DFT results

Phosphorus at the oxygen position in monoclinic hafnium oxide (threefold O site, charge +5, P relaxed off the site, like an interstitial beside a vacancy) was studied in GGA-PBEsol, where its closest P···Hf contact distance among Hf atoms adjacent to P or to its site before relaxation equals 2.55 Å, its longitudinal spring constant between phosphorus and its nearest hafnium atom among the neighbors of its relaxed and initial positions equals 10.0 eV/Å², its distance r(P–O) to the 4th nearest O (counting atoms neighbouring P or its site before relaxation) equals 2.68 Å, its stretching constant k(P–O) for the 4th nearest O among atoms neighboring P or its starting site equals -0.3 eV/Å², its P–Hf distance for the 2nd nearest Hf atom among the neighbors of P and of its initial site equals 2.77 Å and its longitudinal force constant between P and the 2nd nearest of the Hf atoms neighboring it or its starting site equals 5.8 eV/Å².